Simulation summary

monoclinic K$_{3}$Rb$_{3}$H$_{4}$F$_{2}$ (C2) by BEEF-vdW -> calculated lowest direct bandgap 3.970 eV
Ag3P11 (Cm), -1.5% biaxial strain in the (001) plane by HSE06 -> calculated lowest direct bandgap 1.904 eV
cubic selenium dioxide (Fm$\bar{3}$m) by BEEF-vdW -> calculated lowest direct bandgap 1.179 eV
orthorhombic Ti$_{3}$SnO$_{8}$ (Immm) by PBEsol -> calculated lowest direct bandgap 1.730 eV